DFT results

| Formula | Symmetry | System | Functional | Remark | Result |
|---|---|---|---|---|---|
| diindium tritelluride (In2Te3) | - | two-dimensional (2D) nanosheet, in-plane strain: +2%, biaxial | PBEsol+D3(BJ) | doubtful | N(E) within ~0.2 eV of EF 0.404 states/eV per atom |
| ordered Ta0.75Nb0.25C | Pmm2 | - | r2SCAN | - | N(E) within ~0.2 eV of EF 0.804 states/eV per atom |
| MgIn3 | Pm-3m | - | PBEsol | - | N(E) within ~0.2 eV of EF 0.390 states/eV per atom; average band velocity magnitude at EF 12.78 10⁵ m/s; Voigt–Reuss–Hill shear modulus 9.38 GPa; VRH Young's modulus 26.33 GPa; elastic modulus C11 54.84 GPa; elastic modulus C12 40.96 GPa |
| alpha-tungsten monoboride | - | - | LDA | - | N(E) within ~0.2 eV of EF 0.301 states/eV per atom |
| silver indium oxide (AgInO2) | R-3m | - | LDA | doubtful | N(E) within ~0.2 eV of EF 0.091 states/eV per atom |
| RuRh2CoAl4 intermetallic | P4mm | (001)-plane biaxial strain: -1.5% | PBEsol | - | N(E) within ~0.2 eV of EF 0.286 states/eV per atom; E_strain 7.147 meV per atom; avg. in-plane stress (+ = tension) -6.092 GPa |
| chromium titanium zirconium nitride (CrTi3ZrN5) | I4mm | - | r2SCAN | - | N(E) within ~0.2 eV of EF 0.352 states/eV per atom; spin polarisation in the vicinity of the Fermi level -7.10 %; maximum spin magnetic moment on a single atom 2.280 μ_B |
| orthorhombic nickel monogermanide | - | - | LDA | - | N(E) within ~0.2 eV of EF 0.308 states/eV per atom |
| NiSi2 | Fm-3m | +3% uniaxial strain along [001], other dimensions held | LDA | - | N(E) within ~0.2 eV of EF 0.296 states/eV per atom; average band velocity magnitude at EF 6.756 10⁵ m/s; E_strain 7.212 meV per atom; uniaxial normal stress (compression negative) 5.971 GPa |
| Hf2GeO3 | P-6m2 | - | PBE | - | N(E) within ~0.2 eV of EF 0.603 states/eV per atom |
| monoclinic tungsten diphosphide | - | (100)-plane biaxial strain: +2% | PW91 | - | N(E) within ~0.2 eV of EF 0.273 states/eV per atom |
| thorium ruthenium germanide (ThRu2Ge2) | I4/mmm | +1.6% axial strain along [110] at fixed cross-section | r2SCAN+rVV10 | - | N(E) within ~0.2 eV of EF 0.432 states/eV per atom |
| LaPd2Sb2 | P4/nmm | -1% biaxial strain in the (100) plane | optB88-vdW | - | N(E) within ~0.2 eV of EF 0.371 states/eV per atom; E_strain 1.084 meV per atom; avg. in-plane stress (+ = tension) -0.948 GPa |
| theta-tantalum mononitride | P-6m2 | (0001)-plane biaxial strain: -2% | LAK | - | N(E) within ~0.2 eV of EF 0.022 states/eV per atom; E_strain 24.01 meV per atom; avg. in-plane stress (+ = tension) -17.82 GPa |
| CsCl-type MgRh | - | - | PBEsol | - | N(E) within ~0.2 eV of EF 0.625 states/eV per atom; average band velocity magnitude at EF 5.983 10⁵ m/s; Voigt–Reuss–Hill shear modulus 62.74 GPa; VRH Young's modulus 162.0 GPa; elastic modulus C11 185.5 GPa; elastic modulus C12 101.2 GPa |
| ordered W0.5Mo0.5Si2 | C2/m | - | PBEsol | - | N(E) within ~0.2 eV of EF 0.089 states/eV per atom |